Calculated properties

formula & space group & system & theory & remark & surface energy per unit area [J m-2] \\
\hline
HgZn$_{2}$Te$_{3}$ (mercury zinc telluride) & Imm2 & (100)-oriented surface & r2SCAN & - & 0.24 \\
Li$_{4}$Al$_{8}$Nb$_{3}$VN$_{16}$(100) surface & P2$_{1}$ & - & r2SCAN & - & 1.80 \\
LiGe (lithium germanide) & P4/mmm & (101)-oriented surface & r2SCAN & - & 0.62 \\
BeGeN$_{2}$(100) surface & Pna2$_{1}$ & - & r²SCAN+rVV10 & - & 2.42 \\
Be$_{2}$Si$_{3}$O$_{8}$(20-1) surface & C2 & - & r2SCAN & - & 0.94 \\
Si$_{2}$TeS$_{3}$(011) surface & C2 & - & r2SCAN & may be polar & 0.59 \\
Sb$_{12}$SiO$_{20}$(211) surface & I23 & - & r2SCAN & - & 0.32 \\
TlYTe$_{2}$ (thallium yttrium telluride) & R-3m & (10-14)-oriented surface & r²SCAN+rVV10 & - & 0.42 \\
SF4 & Fdd2 & (001) surface & r²SCAN+rVV10 & - & 0.12 \\
Sr-Sn-Bi compound SrSn$_{2}$Bi$_{2}$ & R-3m & (0001)-oriented surface & r2SCAN & - & 0.24 \\
Mg-Pd-Sn compound MgPdSn & F-43m & (331)-oriented surface & PBEsol & - & 1.04 \\
Y2Hg9Ge4F24 & P-1 & (001) surface & r²SCAN+D4 & - & 0.32 \\
Au-Be compound Au$_{2}$Be & I4/mmm & (001)-oriented surface & r2SCAN & - & 0.80 \\
Cs$_{6}$Sn$_{2}$O$_{7}$ (cesium tin oxide) & P2$_{1}$/c & (110)-oriented surface & r2SCAN & - & 0.30 \\
Zr3PtAl2N & Fd-3m & (110) surface & PBEsol & - & 2.28 \\
CsRbHf$_{6}$O$_{13}$ (cesium rubidium hafnium oxide) & Cm & (110)-oriented surface & r2SCAN & - & 0.93 \\